Simulation summary

compound  space group  case  theory  result
Nb₃W₂Mo  P2/m  +0.75% uniaxial strain along [001]  GGA-PBEsol  lowest optical phonon at the zone centre (negative if imaginary) 106.4 cm⁻¹
RbAgCdTe₂  I4̄m2  -  PET-MAD-S 1.6+D3(BJ) (machine-learned potential)  lowest optical phonon at the zone centre (negative if imaginary) 37.55 cm⁻¹
HfSn2S3Se3  R3  on the lattice of TiSn2S3Se3  r2SCAN+D3(BJ)  lowest optical phonon at the zone centre (negative if imaginary) 58.93 cm⁻¹
TaGe2  I4/mmm  -  HISS+SOC  lowest optical phonon at the zone centre (negative if imaginary) 170.9 cm⁻¹
Zr₃SeS₅  R3  +1% biaxial strain in the (0001) plane  PET-OMAD-S+D3(BJ) (machine-learned potential)  lowest optical phonon at the zone centre (negative if imaginary) 78.77 cm⁻¹
LiBC₄As₄  P4̄3m  -  GGA-PBEsol  lowest optical phonon at the zone centre (negative if imaginary) -26.64 cm⁻¹; mean electronic relative permittivity 3.520; long-wavelength refractive index (mean over directions) 1.876; birefringence (extraordinary less ordinary index) 0.000
NbW₆  R3̄m  -  GFN1-xTB (tight binding)  lowest optical phonon at the zone centre (negative if imaginary) 123.7 cm⁻¹
Hg4ZnSe2Te3  Imm2  +1.5% shear strain between [001] and [010]  GGA-PBEsol  lowest optical phonon at the zone centre (negative if imaginary) 14.72 cm⁻¹
In2Ga2As3Sb  P3m1  -1.6% uniaxial strain along [1-100]  GGA-PBEsol  lowest optical phonon at the zone centre (negative if imaginary) 26.83 cm⁻¹
Zr₂AgAl  P4/mmm  +1% uniaxial strain along [110]  EAM (force field)  lowest optical phonon at the zone centre (negative if imaginary) 78.56 cm⁻¹
rock-salt ScS  Fm3̄m  -2.25% uniaxial strain along [001], other dimensions held  SOGGA  lowest optical phonon at the zone centre (negative if imaginary) 330.6 cm⁻¹
YZn₃Co₂  Cmmm  -  GGA-PBEsol  lowest optical phonon at the zone centre (negative if imaginary) 15.61 cm⁻¹